Simulation summary

compound, space group, case, method, remark, energy relative to the Pm ordering with 22% unlike pairs [meV/atom]
Ge₄S₂SeTe, #6, "Pm-type order, 44% pairs of dissimilar atoms", r2SCAN, doubtful: it includes the strain energy of another functional's geometry, 14.05
Ge₄SSe₂Te, #8, -, PBE, doubtful: it includes the strain energy of another functional's geometry, 0.427
HfSnSi₂O₈, #6, "Pm-type order, 44% pairs of dissimilar atoms", r2SCAN, doubtful: a label or description may not fit the structure that was computed, -0.002